{"compound": "hexagonal ScCo₆Ge₆", "space_group": "P6/mmm", "system": "(101̄1) surface, t_film = 7.5 Å", "method": "PET-MAD-S 1.6 (machine-learned potential)", "E_surf [J/m^2]": 1.73}
{"compound": "hexagonal CoCu₃", "space_group": "P6̄m2", "system": "(112̄0) surface, t_film = 6.2 Å", "method": "HSE06", "remark": "doubtful: it includes the strain energy of another functional's geometry", "E_surf [J/m^2]": 1.56}
{"compound": "orthorhombic BaLaSi₂", "space_group": "Cmcm", "system": "(100) surface, t_film = 4.6 Å", "method": "r2SCAN+rVV10", "remark": "doubtful: it includes the strain energy of another functional's geometry", "E_surf [J/m^2]": 1.02}
{"compound": "CaCu4Zn2", "space_group": "I4/mmm", "system": "(101) surface, 11.7 Å film", "method": "PBEsol", "E_surf [J/m^2]": 1.42}
{"compound": "monoclinic Bi₂O₂Se", "space_group": "C2/c", "system": "(100) surface, t_film = 4.1 Å", "method": "HISS+SOC", "remark": "doubtful: it includes the strain energy of another functional's geometry", "E_surf [J/m^2]": 0.11}
{"compound": "monoclinic TiIrZn₂", "space_group": "P2₁/m", "system": "(010) surface, t_film = 8.5 Å", "method": "PET-MAD-S 1.6 (machine-learned potential)", "E_surf [J/m^2]": 1.79}
{"compound": "orthorhombic ScInN₂", "space_group": "Pmc2₁", "system": "(010) surface, t_film = 18.3 Å", "method": "LDA", "remark": "doubtful: it includes the strain energy of another functional's geometry", "E_surf [J/m^2]": 1.53}
{"compound": "tetragonal V₄MoIr₅", "space_group": "P4/mmm", "system": "(110) surface, t_film = 5.8 Å", "method": "r2SCAN", "E_surf [J/m^2]": 3.29}